Calculations on Ba3TaNbO8 [R3m] with r2SCAN+D3(BJ)-ATM yield a highest zone-centre vibration of the computed cell of 882.0 cm⁻¹. Calculations on Zn2GeSiN4 [I-4, no. 82] with GAM yield a volume of 11.3 Å³ per atom.